Simulation summary

[r2SCAN+rVV10] rocksalt BaO(100) slab: IP = 3.23 eV; vs experimental value: BaO (Fm-3m): ionisation energy 5 eV (photoemission threshold)
[DFT (r2SCAN)] calcium ferrite-type CaAl2O4(100) slab (Pnma): IP = 3.37 eV
[DFT (r2SCAN)] Ti3GeO8(101) slab (C222): IP = 7.43 eV
[DFT (r2SCAN)] CsBeAsO4(110) slab (Pna2_1): IP = 5.52 eV
[DFT (r2SCAN)] Ba3Si4P6(10-1) slab (P2_1/m): IP = 2.67 eV
[DFT (r2SCAN)] KSrCeSbO6(100) slab (F-43m): IP = 4.67 eV
[DFT (r2SCAN)] Mg2V2O7(110) slab (C2/m): IP = 7.78 eV
[DFT (r2SCAN)] CsCaBi(001) slab (P4/nmm): IP = 2.34 eV
[DFT (r2SCAN)] MgSiO3 (P-1), (100) surface: IP = 7.82 eV
[DFT (r2SCAN)] Na2Mg(SO4)2(0001) slab (P-3): IP = 6.71 eV
[DFT (r2SCAN)] In2GeSe (P-4m2), (112) surface: IP = 4.98 eV
[DFT (r2SCAN)] NaBr (P63/mmc), (0001) surface: IP = 6.76 eV
[DFT (r2SCAN)] NaLi2Bi(111) slab (Fm-3m): IP = 2.56 eV
[DFT (r2SCAN)] ZnTa2N4(100) slab (Fd-3m): IP = 5.00 eV
[r2SCAN+U] perovskite TmCoO3(121) slab, no spin (remark: 4f levels left out): IP = 6.21 eV
[r2SCAN+U] tephroite (Mn2SiO4), (100) surface: IP = 4.52 eV